Computed values

Compound	Symmetry	Case	Functional	Remark	Result
Zr3CoBi	P21/m	-	DFT (PBEsol)	-	density of states within about 0.2 eV of the Fermi level 0.840 states/eV per atom
ordered Cs0.5Rb0.5Br0.5I0.5	P4/mmm	-	B3PW91	-	calculated band gap 5.45 eV
HfMoNb	P3m1	-	r2SCAN meta-GGA	-	density 11.15 g/cm³; mean distance to the nearest neighbour 2.787 Å; lattice constant a 4.585 Å; lattice constant c 3.005 Å; shortest distance from Mo to another atom 2.765 Å
C7H10O5	P21	at 6 GPa	DFT-LDA	doubtful	hole mass (harmonic mean over directions) 5.402 m_e